Computed values

Task: estimate the HSE06 on r2SCAN geometries result for a Ga atom (bonded to 4 O; 2.55 Å from the defect) at interstitial H (charge -1; as a hydroxyl; nearest metals Zn at 2.3 Å, Zn at 2.4 Å, Ga at 2.5 Å, Ga at 2.6 Å and Zn at 2.7 Å) in amorphous InGaZnO_x (In/Ga/Zn molar ratio 2/3/1) (remark: such values missed their lab check; a learned potential made the glass; metals trap two of the electrons, and in HSE06 such forms are almost never as stable as charge +1; the sign means little, as η is near 1).
Answer: ⁷¹Ga quadrupole coupling constant (C_Q) 22.2 MHz

Task: estimate the LAK on r2SCAN geometries result for a Ga atom (bonded to 5 O at 1.85 to 2.28 Å) in amorphous indium-gallium oxide (3:1 In:Ga) (no defects, quench #6) (remark: such values missed their lab check; a learned potential made the glass; the sign means little, as η is near 1).
Answer: ⁷¹Ga quadrupole coupling constant (C_Q) 17.8 MHz

Q: What does HSE06 on r2SCAN geometries give for a Ga atom (bonded to 4 O and 1 H; to 4 O without the defect; 1.79 Å from the defect) at interstitial H (charge -1; as H on metal; nearest metals Zn at 1.6 Å, Ga at 1.8 Å, In at 3.1 Å, In at 3.3 Å and In at 3.3 Å) in amorphous InGaZnO_x (In/Ga/Zn molar ratio 3/1/1) (remark: such values missed their lab check; a learned potential made the glass; usually not the lowest form at this charge)?
A: The ⁷¹Ga quadrupole coupling constant (C_Q) is 16.0 MHz.

Q: What does r²SCAN give for a Ga atom (bonded to 4 O; 3.86 Å from the defect) at interstitial H (charge -1; as H on metal; nearest metals Ga at 1.5 Å, In at 2.5 Å, Ga at 2.8 Å, Ga at 2.9 Å and Ga at 3.2 Å) in amorphous indium-gallium oxide (1:5 In:Ga) (remark: such values missed their lab check; a learned potential made the glass; usually not the lowest form at this charge)?
A: The ⁷¹Ga quadrupole coupling constant (C_Q) is -22.0 MHz and the electric field gradient asymmetry parameter is 0.89.

Task: estimate the r2SCAN with semicore states result for a Ga atom (bonded to 4 O at 1.81 to 1.99 Å) in amorphous In-Ga-Zn oxide (In:Ga:Zn = 3:2:1) (defect-free, quenched sample 3) (remark: such values missed their lab check; a learned potential made the glass).
Answer: ⁷¹Ga quadrupole coupling constant (C_Q) -32.0 MHz

Q: What does r²SCAN give for a Ga atom (bonded to 4 O; 3.43 Å from the defect) at an O vacancy with one H 3.3 Å away (charge -1; as H on metal; the missing O was bonded to 2 Ga and 1 Zn; the metals nearest to the vacant site are In at 1.5 Å, Ga at 1.8 Å, Zn at 2.1 Å, In at 3.2 Å and Ga at 3.3 Å) in amorphous InGaZnO_x (In/Ga/Zn molar ratio 1/2/1) (remark: such values missed their lab check; a learned potential made the glass; metals trap two of the electrons, and in HSE06 such forms are almost never as stable as charge +1)?
A: The ⁷¹Ga quadrupole coupling constant (C_Q) is -19.6 MHz and the electric field gradient asymmetry parameter is 0.86.

Q: What does r²SCAN give for a Ga atom (bonded to 4 O; 3.53 Å from the defect) (the higher in coupling of 2 such) at an O vacancy with one H 2.4 Å away (charge -1; as H on metal; the missing O was bonded to 1 Ga and 2 Zn; the metals nearest to the vacant site are Ga at 1.4 Å, Zn at 1.6 Å, Zn at 1.7 Å, Ga at 3.3 Å and Ga at 3.4 Å) in amorphous gallium-zinc oxide (1:1 Ga:Zn) (remark: such values missed their lab check; a learned potential made the glass; metals trap two of the electrons)?
A: The ⁷¹Ga quadrupole coupling constant (C_Q) is 15.9 MHz and the electric field gradient asymmetry parameter is 0.33.

Q: What does r²SCAN give for a Ga atom (bonded to 5 O; to 4 O without the defect; 2.55 Å from the defect) at interstitial H (charge -1; as a hydroxyl; nearest metals Ga at 2.4 Å, Ga at 2.5 Å, Ga at 2.8 Å, Ga at 3.0 Å and Ga at 3.0 Å) in a-Ga2O3 (remark: such values missed their lab check; a learned potential made the glass; metals trap two of the electrons; includes a lasting rearrangement of the glass)?
A: The ⁷¹Ga quadrupole coupling constant (C_Q) is 18.5 MHz and the electric field gradient asymmetry parameter is 0.16.